Calculated properties

## Cl_Mo substitution at the coincidence-site-lattice interface between tetragonal MoSi$_2$(110) and bcc Ta(110), substituting on the most compressed Mo site, one solute atom per 1.06 nm², matched at 3:7 surface cells, rotated by 24.7°, Ta strained by 1.4% and -3.1%
r²SCAN results
remark: not checked against measurements; an idealized interface, with no sites tried inside the Ta; a lower, rearranged form isn't counted
energy change on moving the solute from a substitutional site in bulk MoSi$_2$ to the segregation site: -0.27 eV

## substitutional Mn on Mo sites at the MoSi$_2$(110)/TiN(111) interface (tetragonal MoSi$_2$, N-terminated TiN), one solute atom per 0.71 nm², matched at 4:9 surface cells, rotated by 0.1°, TiN strained by 0.9% and 0.6%
RPBE results
remark: not checked against measurements; an idealized interface, with no sites tried inside the TiN; the solute relaxes over 1 Å off that site
energy change on moving the solute from a substitutional site in bulk MoSi$_2$ to the most stable segregation site: -1.17 eV

## P substituting for Mo at the coincidence interface of tetragonal MoSi2(110) with Si-terminated 3C-SiC(111), one solute atom per 0.71 nm², matched at 4:9 surface cells, rotated by 0.1°, SiC strained by -2% and -2.3%
r²SCAN results
remark: not checked against measurements; an idealized interface, with no sites tried inside the SiC
energy change on moving the solute from a substitutional site in bulk MoSi$_2$ to the most stable segregation site: -3.50 eV

## Ti replacing Si at the (114)[1$\bar{1}$0] STGB in C11b MoSi$_2$, substituting on the most open Si site, one solute atom per 0.81 nm²
r²SCAN results
remark: not checked against measurements
energy change on moving the solute from a substitutional site in bulk MoSi$_2$ to the segregation site: -1.49 eV